DFT results

HSE06 on r2SCAN geometries predicts that an O atom (bonded to 2 In and 1 Ga at 1.89 to 2.20 Å) in In-Ga-Zn oxide (amorphous, 1:4:1 metal atomic ratio) (quenched sample no. 2, free of defects) (remark: such values missed their lab check; a learned potential made the glass) has a ¹⁷O quadrupolar coupling constant C_Q of 5.39 MHz.

rev-vdW-DF2 predicts that HCl on Cl-precovered Mo(321) (9.0 Cl/nm²) (1.11 nm² of surface per periodic cell) (remark: this method missed its lab check on clean surfaces) has an adsorption energy E_ads (negative = bound) of -0.21 eV.